Task: estimate the r²SCAN result for a Ga atom (bonded to 4 O; 3.45 Å from the defect) at an O vacancy (charge +2; the missing O was bonded to 1 In and 2 Ga; nearest metals In at 2.4 Å, Ga at 2.9 Å, In at 3.3 Å, Ga at 3.4 Å and Ga at 3.5 Å) in amorphous indium gallium oxide with an atomic In:Ga ratio of 1:1 (remark: such values missed their lab check; a learned potential made the glass; includes a lasting rearrangement of the glass).
Answer: C_Q (e²qQ/h) of ⁷¹Ga 11.1 MHz and quadrupolar asymmetry 0.06

Q: What does LAK on r²SCAN geometries give for a Ga atom (bonded to 4 O; 3.54 Å from the defect) at interstitial H (charge -1; as H on metal; nearest metals Ga at 1.5 Å, Ga at 3.3 Å, Zn at 3.3 Å, Ga at 3.3 Å and Ga at 3.4 Å) in amorphous gallium zinc oxide with an atomic Ga:Zn ratio of 2:1 (remark: such values missed their lab check; a learned potential made the glass; usually not the lowest form at this charge; includes a lasting rearrangement of the glass)?
A: The C_Q (e²qQ/h) of ⁷¹Ga is 10.7 MHz.